Computed values

[r²SCAN+U] K3CaPu2O9 (space group Cm): magnetisation = 0.050 T
[r2SCAN meta-GGA] Sr2Pt2Cd (space group Immm): states at Fermi level with spin-orbit coupling = 0.45 per eV per atom
[HSE06 hybrid DFT] CaLa2HfAs4 (space group P2/m): calculated band gap = 0.00 eV
[r2SCAN meta-GGA] Y4SnPS2 (space group P2/m): volume = 24.0 Å³/atom